Simulation summary

With DFT-LDA, we obtain for half-Heusler lithium zinc phosphide a Voigt–Reuss–Hill shear modulus of 59.15 GPa, a Hill-averaged Young's modulus of 141.2 GPa, a C11 of 144.8 GPa, a C12 of 42.66 GPa and a C44 of 65.24 GPa.

With SevenNet-0 (machine-learned potential), we obtain for Nb3Hg in Pm-3n a Voigt–Reuss–Hill shear modulus of 43.32 GPa, a Hill-averaged Young's modulus of 120.2 GPa, a C11 of 260.0 GPa, a C12 of 137.5 GPa, a C44 of 34.25 GPa and a Poisson's ratio (Voigt–Reuss–Hill average) of 0.388.

Calculations on Y2O2Te in I4/mmm with PET-OMAD-S (machine-learned potential) yield a Voigt–Reuss–Hill shear modulus of 46.42 GPa, a Hill-averaged Young's modulus of 116.9 GPa, a C11 of 307.4 GPa, a C12 of -13.31 GPa, a C13 of -22.51 GPa and a C33 of 236.4 GPa.

Calculations on SrAcAlO4 in I4mm with DFT (PBEsol) yield a Voigt–Reuss–Hill shear modulus of 78.54 GPa, a Hill-averaged Young's modulus of 200.9 GPa, a C11 of 247.5 GPa, a C12 of 96.29 GPa and a C13 of 114.2 GPa.

Calculations on Hf2GaC in R-3m, No. 166 with SevenNet-l3i5 (machine-learned potential) yield a Voigt–Reuss–Hill shear modulus of 56.84 GPa, a Hill-averaged Young's modulus of 148.3 GPa, a C11 of 224.6 GPa, a C12 of 93.33 GPa, a C13 of 89.04 GPa and a C33 of 163.0 GPa.

Calculations on CaMgS2O8 in R-3, No. 148 with PET-MAD-S 1.6+D3(BJ) (machine-learned potential) yield a Voigt–Reuss–Hill shear modulus of 43.11 GPa, a Hill-averaged Young's modulus of 109.3 GPa, a C11 of 149.3 GPa, a C12 of 62.12 GPa, a C13 of 46.19 GPa and a C33 of 110.2 GPa.

Calculations on alpha-lithium magnesium nitride in F-43m, No. 216 with DFT (PBEsol) yield a Voigt–Reuss–Hill shear modulus of 85.80 GPa, a Hill-averaged Young's modulus of 201.9 GPa, a C11 of 270.8 GPa, a C12 of 20.71 GPa and a C44 of 66.41 GPa.

With PET-OMat-S (machine-learned potential), we obtain for ordered Sr0.5Ca0.5CuSi in P4mm, No. 99 a Voigt–Reuss–Hill shear modulus of 33.28 GPa, a Hill-averaged Young's modulus of 81.80 GPa, a C11 of 116.6 GPa, a C12 of 12.83 GPa, a C13 of 35.79 GPa and a C33 of 60.82 GPa.

With PET-OMat-S (machine-learned potential), we obtain for Hf4IrAu in P4/mmm, No. 123 a Voigt–Reuss–Hill shear modulus of 58.88 GPa, a Hill-averaged Young's modulus of 155.8 GPa, a C11 of 216.4 GPa, a C12 of 113.1 GPa, a C13 of 120.3 GPa and a C33 of 182.9 GPa.

Calculations on Cu2TlAlS4 in I-42m with PET-OMat-S (machine-learned potential) yield a Voigt–Reuss–Hill shear modulus of 27.23 GPa, a Hill-averaged Young's modulus of 71.74 GPa, a C11 of 86.77 GPa, a C12 of 55.52 GPa, a C13 of 54.41 GPa and a C33 of 87.47 GPa.

Calculations on MgCdZn2S4 in P-42m with PET-MAD-S 1.6+D3(BJ) (machine-learned potential) yield a Voigt–Reuss–Hill shear modulus of 24.32 GPa, a Hill-averaged Young's modulus of 65.30 GPa, a C11 of 86.11 GPa, a C12 of 59.23 GPa, a C13 of 60.13 GPa and a C33 of 92.61 GPa.

Calculations on Ga4AlP3As2 in R3m with GFN1-xTB (tight binding) yield a Voigt–Reuss–Hill shear modulus of 35.05 GPa, a Hill-averaged Young's modulus of 89.07 GPa, a C11 of 118.5 GPa, a C12 of 42.28 GPa, a C13 of 34.17 GPa and a C33 of 124.0 GPa.